Task: estimate the ωB97M-V/SMD//B3LYP-D4 with 12 explicit outer waters result for [Bi(C5H7O2)(OH)(H2O)2]+ in water (roughly square pyramidal, singlet, ligand bound by 2 carbonyl O; ligand, in any protonation state: acetylacetonate).
Answer: Σq_IAO(outer H2O) 0.09 e

Q: What does ωB97M-V/SMD//B3LYP-D4 with 12 explicit outer waters give for aqueous [Si(C3H2O4)2(OH)2]²⁻ (octahedral, singlet, ligand bound by 4 carboxyl O; ligand, in any protonation state: malonate)?
A: The Σq_IAO(outer H2O) is -0.54 e.

Task: estimate the ωB97M-V/SMD//B3LYP-D4 with 12 explicit outer waters result for [Ta(C5H9NO2)(OH)5]⁰(aq) (octahedral, singlet, ligand bound by 1 carboxyl O, protonated at amine N; ligand, in any protonation state: L-prolinate).
Answer: Σq_IAO(outer H2O) -0.05 e

Task: estimate the ωB97M-V/SMD//B3LYP-D4 with 12 explicit outer waters result for aqueous [Y(C10H12N2O8)(H2O)2]⁻ (dodecahedral, singlet, ligand bound by 2 amine N and 4 carboxyl O; ligand, in any protonation state: ethylenediaminetetraacetate).
Answer: Σq_IAO(outer H2O) -0.29 e

Q: What does ωB97M-V/SMD//B3LYP-D4 with 12 explicit outer waters give for aqueous [Mn(C2H6O7P2)(H2O)4]⁺ (octahedral, quintet, ligand bound by 2 phosphoryl O, protonated at alcohol O and phosphoryl O ×2; ligand, in any protonation state: 1-hydroxyethane-1,1-diphosphonate)?
A: The Σq_IAO(outer H2O) is 0.54 e.

Task: estimate the ωB97M-V/SMD//B3LYP-D4 with 12 explicit outer waters result for [In(CN)(H2O)5]²⁺(aq) (octahedral, singlet, ligand bound by 1 C; ligand, in any protonation state: cyanide).
Answer: Σq_IAO(outer H2O) 0.74 e

Q: What does ωB97M-V/SMD//B3LYP-D4 with 12 explicit outer waters give for aqueous [In(CH2N5)2(OH)(H2O)3] (octahedral, singlet, ligand bound by 2 ring N; ligand, in any protonation state: 5-aminotetrazolate)?
A: The Σq_IAO(outer H2O) is -0.12 e.

Task: estimate the ωB97M-V/SMD//B3LYP-D4 with 12 explicit outer waters result for aqueous [Sn(H2PO4)2(H2O)] (trigonal pyramidal, singlet, ligand bound by 2 phosphoryl O, protonated at phosphoryl O ×4; ligand, in any protonation state: phosphate).
Answer: Σq_IAO(outer H2O) 0.25 e

Q: What does ωB97M-V/SMD//B3LYP-D4 with 12 explicit outer waters give for aqueous [Ga(C5H8NO2)(H2O)4]²⁺ (octahedral, singlet, ligand bound by 1 amine N and 1 carboxyl O; ligand, in any protonation state: L-prolinate)?
A: The Σq_IAO(outer H2O) is 0.59 e.

Task: estimate the ωB97M-V/SMD//B3LYP-D4 with 12 explicit outer waters result for aqueous [VO(C6H6O7)(OH)(H2O)] (octahedral, singlet, ligand bound by 1 alcohol O and 2 carboxyl O, protonated at carboxyl O ×2; ligand, in any protonation state: citrate).
Answer: Σq_IAO(outer H2O) 0.25 e

Task: estimate the ωB97M-V/SMD//B3LYP-D4 with 12 explicit outer waters result for [WO2(C2HO4)(C2O4)(H2O)]⁻ dissolved in water (octahedral, singlet, ligand bound by 3 carboxyl O, protonated at carboxyl O; ligand, in any protonation state: oxalate) (remark: a species may have a lower form).
Answer: Σq_IAO(outer H2O) -0.06 e

Task: estimate the ωB97M-V/SMD//B3LYP-D4 with 12 explicit outer waters result for [Sn(C2H4NO2)(OH)(H2O)]⁰(aq) (seesaw, singlet, ligand bound by 1 amine N and 1 carboxyl O; ligand, in any protonation state: glycinate).
Answer: Σq_IAO(outer H2O) -0.12 e

Task: estimate the ωB97M-V/SMD//B3LYP-D4 with 12 explicit outer waters result for aqueous [Hf(H3SiO4)2(H2O)6]²⁺ (dodecahedral, singlet, ligand bound by 2 O, protonated at O ×6; ligand, in any protonation state: silicate).
Answer: Σq_IAO(outer H2O) 0.89 e

Q: What does ωB97M-V/SMD//B3LYP-D4 with 12 explicit outer waters give for [Nb(O2)3(H2O)2]⁻ dissolved in water (roughly dodecahedral, singlet, ligand bound by 6 O; ligand, in any protonation state: peroxide)?
A: The Σq_IAO(outer H2O) is -0.15 e.

Task: estimate the ωB97M-V/SMD//B3LYP-D4 with 12 explicit outer waters result for [Ru(C2H4NO2)(OH)(H2O)3]⁰(aq) (octahedral, singlet, ligand bound by 1 amine N and 1 carboxyl O; ligand, in any protonation state: glycinate).
Answer: Σq_IAO(outer H2O) -0.13 e

Task: estimate the ωB97M-V/SMD//B3LYP-D4 with 12 explicit outer waters result for [Co(CH2N5)(OH)(H2O)4]+ in water (octahedral, singlet, ligand bound by 1 ring N; ligand, in any protonation state: 5-aminotetrazolate).
Answer: Σq_IAO(outer H2O) 0.27 e

Q: What does ωB97M-V/SMD//B3LYP-D4 with 12 explicit outer waters give for [Sr(NH2OH)(OH)(H2O)6]+ in water (dodecahedral, singlet, ligand bound by 1 amine N, protonated at O on N; ligand, in any protonation state: hydroxylamine)?
A: The Σq_IAO(outer H2O) is 0.24 e.

Q: What does ωB97M-V/SMD//B3LYP-D4 with 12 explicit outer waters give for [Sr(C6H4O2)(OH)(H2O)5]⁻ dissolved in water (square antiprismatic, singlet, ligand bound by 2 phenolic O; ligand, in any protonation state: catecholate) (remark: a species often fell apart among outer waters)?
A: The Σq_IAO(outer H2O) is -0.42 e.

Q: What does ωB97M-V/SMD//B3LYP-D4 with 12 explicit outer waters give for [Mo(C2H4NO2)(OH)3(H2O)]⁰(aq) (octahedral, triplet, ligand bound by 1 amine N and 1 carboxyl O; ligand, in any protonation state: glycinate)?
A: The Σq_IAO(outer H2O) is 0.03 e.

Task: estimate the ωB97M-V/SMD//B3LYP-D4 with 12 explicit outer waters result for [TiO(C6H5O3)(OH)3]²⁻(aq) (octahedral, singlet, ligand bound by 1 carbonyl O and 1 phenolic O; ligand, in any protonation state: maltolate).
Answer: Σq_IAO(outer H2O) -0.71 e